* aluminum phosphate (AlPO4) in Pm: a fit to the RPA's screening (on r2SCAN's bands) inverse screening length μ 1.36 Å⁻¹
* Ca4SiO2 in P6_322: the learned potential PET-MAD, at its own relaxed structure and not DFT's equilibrium volume predicted by a machine-learned interatomic potential 25.24 Å³ per atom, formation energy from a machine learning potential at its own optimized geometries -1.803 eV per atom, machine-learned force field energy above the hull of competing phases at MLFF-optimised geometries 287 meV/atom